## amorphous 3:2:1 indium-gallium-zinc oxide, O atom (of a hydroxyl; neighbours In at 2.07 Å (which has 5 O), In at 2.14 Å (6 O); H at 0.976 Å; 0.98 Å from the defect) at interstitial H (charge +1; as a hydroxyl; nearest metals In at 2.6 Å, Ga at 2.6 Å, In at 2.8 Å, In at 3.1 Å and In at 3.1 Å), spectrum broadened by 1 eV, photon energies calibrated using the experimental ZnO peak
LAK with a full core hole on r2SCAN geometries results
remark: such values missed their lab check; a learned potential made the glass; includes a lasting rearrangement of the glass
rising-edge energy at 0.25 Mb in the O K-edge absorption spectrum: 533.15 eV
centre of gravity of the oxygen K-edge X-ray absorption spectrum over 528–548 eV: 539.31 eV
energy of the 1st of 3 peaks in the oxygen K-edge X-ray absorption spectrum: 537.3 eV
O K-edge absorption peak energy (2nd of 3 peaks): 538.6 eV
energy position of peak 3 of 3 in the O K-edge absorption spectrum: 546.5 eV

## amorphous In-Ga oxide (In:Ga = 2:1), O atom (neighbours Ga at 1.90 Å (which has 4 O), In at 2.12 Å (6 O), In at 2.17 Å (6 O), In at 2.26 Å (6 O)), defect-free, quenched sample 6, 1 eV broadening, energy scale calibrated to ZnO's measured peak
r2SCAN with half a core hole results
remark: such values missed their lab check; a learned potential made the glass
rising-edge energy at 0.25 Mb in the O K-edge absorption spectrum: 532.76 eV
centre of gravity of the oxygen K-edge X-ray absorption spectrum over 528–548 eV: 538.95 eV
energy of the 1st of 3 peaks in the oxygen K-edge X-ray absorption spectrum: 534.5 eV
O K-edge absorption peak energy (2nd of 3 peaks): 538.6 eV
energy position of peak 3 of 3 in the O K-edge absorption spectrum: 543.6 eV

## melt-quenched amorphous InGaZnO4 (quench rate 3 K/ps), O atom (neighbours Ga at 1.83 Å (which has 5 O), In at 2.10 Å (6 O), In at 2.15 Å (5 O)), pristine, quenched model 7, 1 eV broadening, energies calibrated against the measured ZnO peak
r2SCAN with a full core hole results
remark: such values missed their lab check; a learned potential made the glass
rising-edge energy at 0.25 Mb in the O K-edge absorption spectrum: 531.71 eV
centre of gravity of the oxygen K-edge X-ray absorption spectrum over 528–548 eV: 538.63 eV
energy of the 1st of 2 peaks in the oxygen K-edge X-ray absorption spectrum: 533.3 eV
O K-edge absorption peak energy (2nd of 2 peaks): 538.1 eV

## amorphous In-Zn-O with In:Zn = 1:5, O atom (neighbours Zn at 1.91 Å (which has 4 O), Zn at 1.93 Å (4 O), In at 2.02 Å (5 O)), pristine, quenched model 6, 1 eV broadening, energies calibrated against the measured ZnO peak
r2SCAN with a full core hole results
remark: such values missed their lab check; a learned potential made the glass
rising-edge energy at 0.25 Mb in the O K-edge absorption spectrum: 531.33 eV
centre of gravity of the oxygen K-edge X-ray absorption spectrum over 528–548 eV: 538.77 eV
energy of the 1st of 4 peaks in the oxygen K-edge X-ray absorption spectrum: 533.9 eV
O K-edge absorption peak energy (2nd of 4 peaks): 537.4 eV
energy position of peak 3 of 4 in the O K-edge absorption spectrum: 539.1 eV
energy position of peak 4 of 4 in the O K-edge X-ray absorption near-edge structure: 546.5 eV

## amorphous In-Zn-O with In:Zn = 2:1, O atom (neighbours Zn at 2.07 Å (which has 4 O), Zn at 2.07 Å (4 O), In at 2.10 Å (5 O), In at 2.11 Å (6 O)), pristine, quenched model 2, 1 eV broadening, energies calibrated against the measured ZnO peak
r2SCAN with a full core hole results
remark: such values missed their lab check; a learned potential made the glass
rising-edge energy at 0.25 Mb in the O K-edge absorption spectrum: 531.23 eV
centre of gravity of the oxygen K-edge X-ray absorption spectrum over 528–548 eV: 538.70 eV
energy of the 1st of 4 peaks in the oxygen K-edge X-ray absorption spectrum: 533.0 eV
O K-edge absorption peak energy (2nd of 4 peaks): 537.2 eV
energy position of peak 3 of 4 in the O K-edge absorption spectrum: 539.1 eV
energy position of peak 4 of 4 in the O K-edge X-ray absorption near-edge structure: 544.4 eV

## amorphous In-Ga oxide (In:Ga = 1:5), O atom (neighbours Ga at 1.82 Å (which has 4 O), In at 2.12 Å (6 O), In at 2.20 Å (6 O)), defect-free, quenched sample 7, 1 eV broadening, energy scale calibrated to ZnO's measured peak
r2SCAN with a full core hole results
remark: such values missed their lab check; a learned potential made the glass
rising-edge energy at 0.25 Mb in the O K-edge absorption spectrum: 531.93 eV
centre of gravity of the oxygen K-edge X-ray absorption spectrum over 528–548 eV: 538.60 eV
energy of the 1st of 4 peaks in the oxygen K-edge X-ray absorption spectrum: 533.6 eV
O K-edge absorption peak energy (2nd of 4 peaks): 536.4 eV
energy position of peak 3 of 4 in the O K-edge absorption spectrum: 539.1 eV
energy position of peak 4 of 4 in the O K-edge X-ray absorption near-edge structure: 544.5 eV

## amorphous In-Ga-Zn oxide (In:Ga:Zn = 1:3:6), O atom (neighbours Zn at 1.86 Å (which has 4 O), Zn at 1.87 Å (4 O), Zn at 1.93 Å (4 O)), defect-free, quenched sample 8, 1 eV broadening, energy scale calibrated to ZnO's measured peak
LAK with a full core hole on r2SCAN geometries results
remark: such values missed their lab check; a learned potential made the glass
rising-edge energy at 0.25 Mb in the O K-edge absorption spectrum: 531.74 eV
centre of gravity of the oxygen K-edge X-ray absorption spectrum over 528–548 eV: 538.66 eV
energy of the 1st of 3 peaks in the oxygen K-edge X-ray absorption spectrum: 534.7 eV
O K-edge absorption peak energy (2nd of 3 peaks): 536.8 eV
energy position of peak 3 of 3 in the O K-edge absorption spectrum: 543.0 eV

## amorphous 4:1:1 indium-gallium-zinc oxide, mean spectrum of 56 random O atoms, no defects, spectrum broadened by 1 eV and calibrated in energy to the experimental ZnO peak
LAK with a full core hole on r2SCAN geometries results
remark: such values missed their lab check; a learned potential made the glass
rising-edge energy at 0.25 Mb in the O K-edge absorption spectrum: 531.66 eV
centre of gravity of the oxygen K-edge X-ray absorption spectrum over 528–548 eV: 538.31 eV
X-ray energy at which the O K-edge absorption has its only peak: 533.8 eV